Simulation summary

Q: What does RPBE//rev-vdW-DF2 give for the ring-opening step cyclo[CCCHCH(O)CHCH]* -> CCHCH(O)CHCHC* on the Ru(10$\bar{1}$5) surface (remark: not checked against measurements)?
A: The reaction energy at infinite separation of the adsorbed species is -0.11 eV.

Task: estimate the RPBE//rev-vdW-DF2 result for the reaction Ir(acac)(CO)* → Ir(CO)* + acac* on Ir(211) (acac: acetylacetonate) (remark: this method puts whole depositions too far uphill).
Answer: reaction energy at infinite separation of the adsorbed species -0.73 eV

Task: estimate the rev-vdW-DF2 result for the reaction RhF* + H* → Rh* + HF* on Rh(111) (remark: this method puts whole depositions too far uphill).
Answer: reaction energy at infinite separation of the adsorbed species 0.85 eV

Q: What does RPBE//rev-vdW-DF2 give for the reaction MoOF2* → MoOF* + F* on Mo(110) (remark: this method puts whole depositions too far uphill)?
A: The reaction energy at infinite separation of the adsorbed species is -0.27 eV.

Q: What does r2SCAN+rVV10//rev-vdW-DF2 give for cleavage of iodine from surface-bound AlBrI$_2$, with AlBrI and I both staying adsorbed, on Al$_3$Ti(110) terminated by aluminum (remark: this method puts whole depositions too far uphill)?
A: The reaction energy at infinite separation of the adsorbed species is -0.03 eV.

Task: estimate the HSE06-D3(BJ)//r2SCAN+rVV10 result for the reaction O-H* + RuCpEt(CO)2 → O-Ru(C5H5)(CO)2* + C2H6 (RuCpEt(CO)2 = dicarbonyl(cyclopentadienyl)(ethyl)ruthenium) on non-crystalline TiO$_2$ with 4.1 surface OH groups per square nanometer (1.46 nm² cell) (remark: not checked against measurements; one patch of a glass that a learned potential made).
Answer: reaction energy with the products still adsorbed, referenced to the separated reactants -1.64 eV, reaction energy from the separated reactants to the separated products -1.27 eV and ΔE$_{des}$ (gaseous product) 0.37 eV

Task: estimate the RPBE//rev-vdW-DF2 result for cyclo[C(CH$_2$CH$_3$)(SiCl$_2$)CHCHCHCH]* decomposition to adsorbed ethylcyclopentadienyl and SiCl$_2$* over Ni/Si-terminated NiSi(111) (remark: not checked against measurements).
Answer: reaction energy at infinite separation of the adsorbed species -0.59 eV

Q: What does HSE06-D3(BJ)//r2SCAN+rVV10 give for the reaction OH* + APTES → C9H22NO3Si* + H2O (APTES = (3-aminopropyl)triethoxysilane) on amorphous Al2O3 with 7.2 OH per nm² (1.11 nm² cell) (remark: not checked against measurements; one patch of a glass that a learned potential made; the slab has a lower form)?
A: The reaction energy with the products still adsorbed, referenced to the separated reactants is -1.58 eV, the reaction energy from the separated reactants to the separated products is -0.64 eV and the ΔE$_{des}$ (gaseous product) is 0.94 eV.

Task: estimate the rev-vdW-DF2 result for the reaction CH$_3$CH$_2$OH* + F* → CH$_3$CH$_2$O* + HF* on the W(110) surface (remark: not checked against measurements).
Answer: reaction energy at infinite separation of the adsorbed species 0.09 eV

Q: What does optB88-vdW//rev-vdW-DF2 give for the reaction TiCpCl3* + SiH3* → TiCpCl2* + SiH3Cl* on Si-terminated TiSi(210) (axes b < c < a) (remark: this method puts whole depositions too far uphill)?
A: The reaction energy at infinite separation of the adsorbed species is -0.18 eV.

Task: estimate the rev-vdW-DF2 result for the reaction CH$_3$C* + O* → CH$_2$C* + OH* on the Pt(111) surface (remark: not checked against measurements).
Answer: reaction energy at infinite separation of the adsorbed species 0.38 eV

Task: estimate the rev-vdW-DF2 result for the H-loss step CH$_2$NH$_2$* → CH$_2$NH* + H* on the ScSi(010) slab (Sc/Si-terminated, bulk cell edges c < a < b) (remark: not checked against measurements).
Answer: reaction energy at infinite separation of the adsorbed species -0.06 eV

Task: estimate the r2SCAN+rVV10//rev-vdW-DF2 result for the surface reaction TiBr$_2$_ads → TiBr_ads + Br_ads on TiN(100), N/Ti termination (remark: this method puts whole depositions too far uphill).
Answer: reaction energy at infinite separation of the adsorbed species 1.21 eV

Task: estimate the rev-vdW-DF2 result for Mo(OH)* → MoO* + H* on the Mo/Si-terminated (110) surface of tetragonal MoSi$_2$ (remark: this method puts whole depositions too far uphill).
Answer: reaction energy at infinite separation of the adsorbed species 0.05 eV

Q: What does HSE06-D3(BJ)//r2SCAN+rVV10 give for the reaction O-H* + Ru(EtCp)2 → O-Ru(EtCp)* + EtCpH (Ru(EtCp)2 = bis(ethylcyclopentadienyl)ruthenium) at a full inhibitor layer of acetylacetone (enol) (bound by Hacac + OH* → C5H7O2* + H2O; 3.1 per nm²), less one molecule per cell, on non-crystalline Ta$_2$O$_5$ with 4.7 surface OH groups per square nanometer (1.27 nm² cell) (remark: not checked against measurements; one patch of a glass that a learned potential made; the slab has a lower form)?
A: The reaction energy with the products still adsorbed, referenced to the separated reactants is 0.23 eV and the reaction energy from the separated reactants to the separated products is 1.54 eV.

Task: estimate the RPBE//rev-vdW-DF2 result for CCN* dissociation into CN* and C* on the Si-terminated CoSi$_2$(111) surface (remark: not checked against measurements; the surface itself rearranges).
Answer: reaction energy at infinite separation of the adsorbed species 0.97 eV

Q: What does RPBE//r2SCAN+rVV10 give for the etch step (*Ge)2SiCl2 → the surface without it + SiCl2(g) (SiCl2 leaving; once the site has reacted with 1 Cl2; Ge in place of two of the site's Si neighbours) on Si(100)-(2×1), with one Cl on each dimer atom (1.18 nm² cell) (remark: not checked against measurements; includes the strain of a crowded layer)?
A: The reaction energy with the products still adsorbed is -0.51 eV.

Task: estimate the r2SCAN+rVV10 result for the reaction Ru(tmm)(CO)3 → Ru(tmm)(CO)2* + CO (Ru(tmm)(CO)3 = tricarbonyl(trimethylenemethane)ruthenium) at a full inhibitor layer of acetic acid (bound by AcOH + OH* → C2H3O2* + H2O; 3.8 per nm²) on OH-terminated disordered RuO$_2$ layer on Ru(0001) at 3.8 OH/nm², modelling native ruthenium oxide (1.57 nm² cell) (remark: not checked against measurements; one patch of a glass that a learned potential made).
Answer: reaction energy from the separated reactants to the separated products 0.51 eV

Q: What does r2SCAN+rVV10//rev-vdW-DF2 give for the elementary step cyclo[C(CH$_2$CH$_3$)CH$_2$CH$_2$CH$_2$CH]* → cyclo[C(CH$_2$CH$_3$)CH$_2$CH$_2$CHCH]* + H* over Si-terminated IrSi(011) (lattice parameters b < a < c) (remark: not checked against measurements)?
A: The reaction energy at infinite separation of the adsorbed species is -0.51 eV.

Task: estimate the HSE06-D3(BJ)//r2SCAN+rVV10 result for the etch step (*N)3Si(NH2) + HF(g) + HF(g) → (*N)2SiF(NH2) + *NH + HF(g) (HF breaking the Si-N back bond, with a second HF as the proton's relay) on a-Si$_3$N$_4$ with 4.3 NH$_2$/nm² and 4.3 NH/nm² (at the Si that starts bonded to N at 1.72, N at 1.75, N at 1.77 and N at 1.77 Å, whose 1.77 Å bond breaks, 1.16 nm² cell) (remark: not checked against measurements; its edge-sharing tetrahedra may be unusually reactive; one patch of a glass that a learned potential made; one site of one small amorphous model; the surface is metastable, as it has a lower form).
Answer: reaction energy from separated reactants to separated products -1.05 eV

Q: What does rev-vdW-DF2 on r2SCAN+rVV10 geometries give for the reaction Si-N + CH3OH → Si-OCH3 + H-N of one molecule with one Si-N bond in amorphous SiCN:H dielectric whose H atomic fraction is 39% (represented by Si$_{36}$N$_{22}$C$_{28}$H$_{54}$) (at one 1.75 Å bond picked for a low transition state, with the attacked Si bonded to 1 H and 3 N, and the leaving N to 3 Si at angles of 113° and 122° to the bond) (remark: the same calculation in r2SCAN+rVV10 missed its lab check on reaction energies; the glass is a bond-switching model)?
A: The Δ$_r$E relative to the infinitely separated molecule and glass, negative if exoergic is -0.16 eV.

Task: estimate the r2SCAN+rVV10 result for the reaction Si-C + NH3 → Si-NH2 + H-C of one molecule with one Si-C bond in organosilicate glass (SiCOH) with CH2 as a quarter of its bridges (modelled as Si32C16O48H32) (at one 1.87 Å bond picked as typical, with the attacked Si bonded to 2 O and 2 C, and the leaving C to 2 H and 2 Si at angles of 109°, 110° and 111° to the bond) (remark: this method missed its lab check on reaction energies; the glass is a bond-switching model).
Answer: Δ$_r$E relative to the infinitely separated molecule and glass, negative if exoergic 0.10 eV

Q: What does r2SCAN on r2SCAN+rVV10 geometries give for the reaction Si-O + H2O → Si-OH + H-O of one molecule with one Si-O bond in amorphous SiO$_2$ with one OH group per six Si atoms (Si$_{36}$O$_{75}$H$_6$ model) (at one 1.64 Å bond picked for a low transition state, with the attacked Si bonded to 4 O, and the leaving O to 2 Si at an angle of 120° to the bond) (remark: the same calculation in r2SCAN+rVV10 missed its lab check on reaction energies; the glass is a bond-switching model)?
A: The Δ$_r$E relative to the infinitely separated molecule and glass, negative if exoergic is -0.32 eV.

Q: What does ωB97M-V//r2SCAN+rVV10 give for the reaction N-H* + Si3H8 → N-SiH(SiH3)2* + H2 on a-Si$_2$N$_2$O with mixed termination (1.7 NH$_2$ + 3.4 OH + 3.4 NH per nm²) (1.18 nm² cell) (remark: not checked against measurements; its edge-sharing tetrahedra may be unusually reactive; one patch of a glass that a learned potential made; the slab has a lower form)?
A: The reaction energy with the products still adsorbed, referenced to the separated reactants is -0.78 eV, the reaction energy from the separated reactants to the separated products is -0.73 eV and the ΔE$_{des}$ (gaseous product) is 0.04 eV.

Task: estimate the r2SCAN+rVV10//rev-vdW-DF2 result for the reaction CHC* → CH* + C* on Al/Sc-terminated Al3Sc(111) (remark: not checked against measurements; an adsorbed atom has sunk below the surface).
Answer: reaction energy at infinite separation of the adsorbed species -0.32 eV

Task: estimate the r2SCAN+rVV10//rev-vdW-DF2 result for HN(CH$_3$)$_2$* -> CH$_3$NHCH$_2$* + H* on RhSi(011) with the MnP structure, Si-terminated, in the b < a < c setting (remark: not checked against measurements).
Answer: reaction energy at infinite separation of the adsorbed species 0.56 eV

Q: What does rev-vdW-DF2 give for the reaction AlH2(Me-amd)* → AlH2* + Me-amd* on Al/Rh-terminated RhAl(110) (Me-amd: N,N'-dimethylacetamidinate) (remark: this method puts whole depositions too far uphill)?
A: The reaction energy at infinite separation of the adsorbed species is 0.98 eV.

Q: What does rev-vdW-DF2//r2SCAN+rVV10 give for the reaction Hf(NMe2)4 → C8H23HfN4* + H* (by C-H scission; Hf(NMe2)4 = tetrakis(dimethylamido)hafnium) at a full inhibitor layer of methanesulfonic acid (bound by MeSO3H → CH3SO3* + ½ H2; 5.4 per nm²), less one molecule per cell, on bare (111) face of copper (1.48 nm² cell) (remark: not checked against measurements; the inhibitors move aside, over an unknown barrier; the reference layer relaxed to a lower form)?
A: The reaction energy with the products still adsorbed, referenced to the separated reactants is -1.56 eV.

Q: What does rev-vdW-DF2 give for the reaction Mo(HN(CH3)2)(N(CH3)2)2N* → Mo(N(CH3)2)2N* + HN(CH3)2* on Mo/N-terminated β-Mo2N(001) (remark: this method puts whole depositions too far uphill)?
A: The reaction energy at infinite separation of the adsorbed species is -0.38 eV.

Q: What does RPBE//rev-vdW-DF2 give for cleavage of hydrogen from surface-bound AlHCl, with AlCl and H both staying adsorbed, on Al$_3$Ta(110) terminated by aluminum (remark: this method puts whole depositions too far uphill)?
A: The reaction energy at infinite separation of the adsorbed species is 0.64 eV.

Q: What does PBE0-D3(BJ) on r2SCAN+rVV10 geometries give for the reaction Si-N + H2O → Si-OH + H-N of one molecule with one Si-N bond in hydrogenated amorphous silicon carbonitride (SiCN:H) with 21% H (modelled as Si46N32C26H28) (at one 1.79 Å bond picked as typical, with the attacked Si bonded to 4 N, and the leaving N to 3 Si at angles of 115° and 124° to the bond) (remark: the same calculation in r2SCAN+rVV10 missed its lab check on reaction energies; the glass is a bond-switching model; this glass's gap and easiest reactions may be those of defects)?
A: The Δ$_r$E relative to the infinitely separated molecule and glass, negative if exoergic is 1.33 eV.

Q: What does HSE06-D3(BJ)//r2SCAN+rVV10 with a ωB97M-V cluster correction give for the reaction Cl* + H* → HCl(g) (recombinative desorption) at neighbouring atoms of two dimers in one row (Ge-Cl and Ge-H) on otherwise H-covered Si(001)-2×1, with its top three layers of Ge (2.36 nm² cell) (remark: not checked against measurements)?
A: The overall reaction energy, products separated is 2.47 eV.